Calculated properties

At the DFT-r2SCAN level, WTiGe4 [F222] shows an a-axis lattice constant of 4.884 Å, a b-axis length of 8.713 Å, a c of 8.734 Å, a calculated density of 9.332 g/cm³, an average nearest-neighbor distance of 2.582 Å and a minimum interatomic distance of 2.560 Å.